[ωB97M-V//r2SCAN+rVV10] amorphous SiO₂ with 4.1×10¹⁴ OH/cm², reaction O-H* + Ti(NMe2)4 → O-Ti(NMe2)3* + HNMe2 (Ti(NMe2)4 = tetrakis(dimethylamido)titanium) at a full inhibitor layer of acetic acid (bound by AcOH + OH* → C2H3O2* + H2O; 3.4 per nm²), less one molecule per cell,, 1.45 nm² cell (remark: not checked against measurements; from a constrained structure, not a true saddle; one patch of a glass that a learned potential made; the slab has a lower form): apparent barrier (transition state vs. separated reactants) = -0.64 eV, ETS − EIS, with the adsorbed state as initial state (IS) = 0.24 eV, shift of the transition-state energy by the inhibitor, inhibited less uninhibited surface, each at its best site = 0.70 eV
[optB88-vdW//r2SCAN+rVV10] amorphous Al₂O₃ with 7.2×10¹⁴ OH/cm², reaction Ru(tmm)(CO)3 → Ru(tmm)(CO)2* + CO (Ru(tmm)(CO)3 = tricarbonyl(trimethylenemethane)ruthenium) at a full inhibitor layer of acetic acid (bound by AcOH + OH* → C2H3O2* + H2O; 5.4 per nm²), 1.11 nm² cell (remark: not checked against measurements; a higher saddle may lie on the way; a surface atom is drawn up, over an unknown barrier; an unconfirmed saddle; one patch of a glass that a learned potential made; the reference layer relaxed to a lower form; the slab has a lower form): apparent barrier (transition state vs. separated reactants) = 2.29 eV, ETS − EIS, with the adsorbed state as initial state (IS) = 2.99 eV, shift of the transition-state energy by the inhibitor, inhibited less uninhibited surface, each at its best site = 1.72 eV
[r2SCAN+rVV10] pristine W(110), reaction Hf(NMe2)4 → C8H23HfN4* + H* (by C-H scission; Hf(NMe2)4 = tetrakis(dimethylamido)hafnium) at a full inhibitor layer of CF3COOH (bound by CF3COOH → C2OF3* + O* + ½ H2; 3.4 per nm²), less one molecule per cell,, 1.48 nm² cell (remark: not checked against measurements): apparent barrier (transition state vs. separated reactants) = -1.31 eV, shift of the transition-state energy by the inhibitor, inhibited less uninhibited surface, each at its best site = 2.31 eV
[ωB97M-V//r2SCAN+rVV10] amorphous Si₃N₄ with 4.3 NH₂ and 4.3 NH per 100 Å² of surface, reaction [CHO2]* + Ru(EtCp)2 → EtCp* + [CHO2]Ru(EtCp) (Ru(EtCp)2 = bis(ethylcyclopentadienyl)ruthenium) at a full inhibitor layer of HCOOH (bound by HCOOH + NH2* → CHO2* + NH3; 4.3 per nm²), 1.16 nm² cell (remark: not checked against measurements; a higher saddle may lie on the way; from a constrained structure, not a true saddle; its edge-sharing tetrahedra may be unusually reactive; one patch of a glass that a learned potential made; the slab has a lower form): apparent barrier (transition state vs. separated reactants) = 3.38 eV, ETS − EIS, with the adsorbed state as initial state (IS) = 4.61 eV
[optB88-vdW//r2SCAN+rVV10] pristine Ru(0001), reaction [C4H11O3P]* + Ru(PhEt)(Et-chd) → [C4H11O3P]Ru(PhEt)* + Et-chd (Ru(PhEt)(Et-chd) = (1-ethyl-1,4-cyclohexadiene)(ethylbenzene)ruthenium) at a full inhibitor layer of butylphosphonic acid (bound by BuPO3H2 → PC4H10O3* + ½ H2; 5.7 per nm²), 1.57 nm² cell (remark: not checked against measurements; from a constrained structure, not a true saddle; its electronic state is in doubt; the reference layer relaxed to a lower form): apparent barrier (transition state vs. separated reactants) = 5.99 eV